α-cristobalite SiO₂(101) with 4.9 Q3 silanols (single Si-OH) per nm², reaction O-SbCl2* + H2S → O-SbCl(SH)* + HCl (co-reactant's ligand exchange; following O-H* + SbCl3 → O-SbCl2* + HCl; the grafted Sb is bonded to one O of the surface), 1.63 nm² supercell by RPBE//r²SCAN+rVV10 (remark: r2SCAN+rVV10 missed its lab check on barriers; a higher saddle may lie on the way) → activation barrier from the adsorbed state 0.76 eV, ETS − E(separated reactants) 0.68 eV, Eb,rev referenced to the adsorbed products 0.36 eV, overall reaction barrier, maximum energy rise from any state to a subsequent state, including product desorption 0.76 eV